Simulation summary

loss of one I atom from adsorbed CH3I to the Mo(321) surface, leaving CH3* and I* by r2SCAN+rVV10//rev-vdW-DF2 (remark: the same calculation in rev-vdW-DF2 missed its lab check) -> Ea from the adsorbed reactant 0.10 eV, transition-state energy relative to the gas-phase reactant -1.36 eV
gaseous ZnEt2(py), name: diethyl(pyridine)zinc by PBE0-D3(BJ)//ωB97X-D3(BJ) (remark: not checked against measurements) -> IE_v 7.50 eV, adiabatic ionisation potential (AIP) 6.69 eV, EA_ad 0.51 eV, anion vertical detachment energy 0.81 eV
Cu [Fm-3m], Ni on Cu's site by PBEsol (remark: this method missed its lab check) -> relaxation volume ΔV_rel -1.2 Å^3, slope of the defect formation energy versus biaxial strain in the (111) plane (tensile positive) 17 meV/%, formation energy change per unit tensile strain under [100] uniaxial stress 2 meV/%
Ta [Im-3m], off-center Cl on Ta's site by RPBE + defect scattering theory -> residual resistivity increase per at.% of defects, dilute limit 7.21 μΩ cm per at.%
InGaZnO4 in the amorphous state, O atom (neighbours Ga at 1.85 Å (which has 5 O), Ga at 1.86 Å (4 O), Zn at 2.11 Å (5 O)), quenched sample no. 3, free of defects, convolved with a 1 eV broadening function, energies calibrated on the observed peak of ZnO by r2SCAN with a full core hole (remark: not checked against measurements; a learned potential made the glass) -> cross section at the 1st of 2 maxima in the O K-edge NEXAFS spectrum 1.09 Mb, σ_abs at O K-edge peak 2 of 2 1.13 Mb
Ca–Y pair (neutral atoms, isolated), positive sign corresponds to δ+ on Y, lowest electronic state obtained by scalar-relativistic r2SCAN -> dipole at 0.6 Å internuclear separation 1.44 D, dipole at 0.7 Å internuclear separation 1.32 D, dipole at 0.8 Å internuclear separation 1.35 D, dipole at 0.9 Å internuclear separation 1.29 D, dipole at 1 Å internuclear separation 0.72 D, dipole at 1.1 Å internuclear separation 0.08 D
gas-phase dissociative electron attachment e⁻ + Ir(chd) → Ir⁻ + chd, chd: 1,3-cyclohexadiene by ωB97M-V//ωB97X-D3(BJ) (remark: not checked against measurements) -> thermochemical onset at 0 K 0.69 eV
amorphous In-Ga-Zn-O (In:Ga:Zn = 2:1:3), In atom (neighbours O at 2.07, 2.09 and 2.12 Å; nearest metal In at 3.22 Å; 1.4 Å from the defect) with the most spin in its sphere at an O vacancy (charge +1; the missing O was bonded to 1 In and 2 Zn; nearest metals In at 1.4 Å, Zn at 2.5 Å, Zn at 2.8 Å, In at 3.0 Å and Zn at 3.2 Å) by LAK on r2SCAN geometries (remark: a learned potential made the glass; this form is never the stable one in HSE06) -> site-projected s spin magnetisation (PAW sphere) 0.136 electrons, p-orbital spin population in the atom's PAW sphere 0.094 electrons, d-orbital spin population in the atom's PAW sphere 0.000 electrons
Cl atom loss from gaseous Zr(SiCl3)Cl3 upon electron attachment, with rearrangement of the Zr(SiCl3)Cl2⁻ fragment by PBE0-D3(BJ)//ωB97X-D3(BJ) (remark: not checked against measurements) -> thermochemical onset at 0 K 0.98 eV
gas-phase reaction HfCp2Cl2 + cyclo[OSiH2OSiH2OSiH2] → Hf(OSiH2OSiH2OSiH2Cl)Cp2Cl, second reactant: a molecular model of a siloxane ring of three Si; surface modeled: silica by transition-state theory with Eckart tunneling on ωB97M-V//ωB97X-D3(BJ) (remark: not checked against measurements) -> log10 of the reaction efficiency k/k_coll at 100 °C in the high-pressure limit -19.3, log10 of the reaction efficiency k/k_coll at 200 °C in the high-pressure limit -16.6, log10 of the reaction efficiency k/k_coll at 300 °C in the high-pressure limit -14.9, log10 of the reaction efficiency k/k_coll at 400 °C in the high-pressure limit -13.6
NH2 adsorbed on the Ru(0001) surface with 1.9 preadsorbed Cp ligands per nm², slab cell with a surface area of 1.59 nm² by rev-vdW-DF2 -> net Bader charge of the adsorbate -0.38 e, ΔΦ_ads -0.15 eV, ω_max of the adsorbate (harmonic) 3386 cm^-1
clean (10-10)-oriented InN surface, reaction B(C2H5)3(g) → B(C2H5)2* + C2H5* (dissociative adsorption; B(C2H5)2 goes to the N atom and C2H5 to the In atom) at two bonded surface atoms (bare In and bare N), in-plane supercell area 1.61 nm² by RPBE//r2SCAN+rVV10 (remark: not checked against measurements) -> reactant adsorption energy (negative if bound) -0.02 eV, reaction energy ΔE, separated reactants → product -1.25 eV
Si (silicon), pair made of a substitutional Ge atom and C at an interstitial site, charge +1, spin 1/2, about Cs symmetry, nucleus: Ge with 4 Si at 2.41 to 2.50 Å, part of the defect, 3.81 Å from the atom with the most spin by DD-PBE0 on HSE06 geometries (remark: sensitive to the k-mesh; the isotropic part lacks core polarization) -> isotropic ⁷³Ge hyperfine constant 1.02 MHz, uniaxial part (A∥ − A_iso)/2 of the Ge-73 hyperfine tensor -0.04 MHz
(101) face of alpha-cristobalite SiO2 carrying 4.9 hydroxyls per square nanometre as single silanols, Si atom (in C3H8Si; bonded to 3 C, and to O of the surface) of the adsorbed product of the step O-SiMe3* + H → O-SiMe2(CH2)* + H2 (earlier: SiMe3(NMe2) binds at O-H and loses NMe2 as HNMe2), coverage 0.61 × 10¹⁴ cm⁻² by HSE06 ΔSCF on r2SCAN+rVV10 geometries (remark: its lab check passed, but had no case like this; the product may have lower forms) -> BE(Si 2p3/2) relative to E_vac of the surface prior to adsorption (single-line experimental calibration) 106.70 eV, Si 2p3/2 core-level shift with respect to the substrate line -1.99 eV
amorphous In2O3, In atom (neighbours O at 2.06, 2.13, 2.13, 2.23 and 2.51 Å; H at 1.79 Å; nearest metal In at 3.16 Å; 1.79 Å from the defect) at interstitial H (charge -1; as H on metal; nearest metals In at 1.8 Å, In at 1.9 Å, In at 2.8 Å, In at 2.9 Å and In at 3.5 Å) by r2SCAN (remark: not checked against measurements; a learned potential made the glass; usually not the lowest form at this charge; without the cell's charged background, about 0.2 eV higher per unit of positive charge; with the core hole its sign may differ) -> ΔEB(In 1s, initial state) with respect to the pristine-film In average -0.10 eV, In 1s binding energy shift in the initial-state approximation, relative to the same atom without the defect -0.16 eV
gas-phase reaction e + Co(SiCl3) → Co⁺ + SiCl3 + 2e by ωB97M-V//ωB97X-D3(BJ) (remark: not checked against measurements) -> thermochemical onset at 0 K 10.10 eV
GaN(10-10) with one OH on each top Ga and one H on each top N, with adsorbed HCl, coverage 1.01 per nm², reacted: split into Cl (unbound) and H (on O), 1 Cl-H bond opened by rev-vdW-DF2//r2SCAN+rVV10 (remark: not checked against measurements) -> ΔE_ads, reactive, from the gas phase (exothermic < 0) -0.85 eV
O-deficient, Ca-doped monoclinic HfO2 (P21/c), 6.25% of cation sites holding Ca and 3.12% of O sites empty for charge neutrality, zero stress, one Hf30Ca2O62 special quasirandom structure (SQS) by r2SCAN+rVV10 (remark: not checked against measurements) -> smallest pseudocubic lattice constant 5.123 Å, pseudocubic lattice parameter bpc, with apc ≤ bpc ≤ cpc 5.173 Å, long-axis lattice parameter of the pseudocubic cell 5.298 Å
La on Zr's site in a stack of orthorhombic Hf0.5Zr0.5O2 between TiN(111) electrodes with 5.6 more O per nm², 2.9 Å from the electrode's outer plane at interface 2, at a site bonded to 6 O, 6.3×10¹³ per cm² by LAK (remark: one site in one model; not checked against measurements) -> formation energy E_form at the metal electrode's Fermi level (chemical potentials from dhcp La and hcp Zr) -0.20 eV
NiCp2 adsorbed on β-Si3N4(0001) with 6.0 NH2 and 6.0 NH per nm², coverage 0.67 per nm², intact by r2SCAN+rVV10 -> minimum non-bonding separation of adsorbate Ni from surface H 3.18 Å, largest Δd(Ni-C) on adsorption 0.019 Å
GeCl4/Ge(100)-p(2×2), clean surface with buckled dimers, coverage 0.78 per nm², reacted: split into GeCl2 (on Ge) and 2 × Cl (on Ge), 2 Ge-Cl bonds opened by rev-vdW-DF2//r2SCAN+rVV10 (remark: the same calculation in r2SCAN+rVV10 missed its lab check; other products may be lower) -> ΔE_ads, reactive, from the gas phase (exothermic < 0) -2.88 eV
hydroxylated m-HfO2(001) with 7.6 bridging OH/nm², band of the bend of OH bonded to two Hf (mixed with the skeletal bend at OH bonded to two Hf; antisymmetric Hf-O stretch of OH bonded to two Hf; the 5th highest in wavenumber of 5 such; one mode per cell) at the reacting site after the step O-H* + HfCl4 → O-HfCl3* + HCl, 1.1 nm² per periodic cell by PBEsol (remark: not checked against measurements; the product may have lower forms; less sure, as it couples to atoms that were held) -> surface-normal component of the infrared intensity per cell 2.9 km/mol
elementary step CHCH(C)O* + * → CHCHO* + C* on Ir(211) by rev-vdW-DF2 (remark: this method missed its lab check) -> Ea from the adsorbed reactant 0.56 eV
beta-gallium oxide [C2/m], pair made of a C-on-O substitution and a vacancy on the O sublattice, charge +1, spin 1/2, on the O site with 3 Ga at a mean 1.91 Å and the O site with 4 Ga at a mean 2.01 Å, about Cs symmetry, nucleus: O with 3 Ga at 1.82 to 1.96 Å, 2.82 Å from the atom with the most spin, mean of 2 alike by r2SCAN on HSE06 geometries (remark: this charge is never the stable one) -> ¹⁷O quadrupole coupling constant 6.42 MHz, atomic spin population (Voronoi partitioning) 0.026 electrons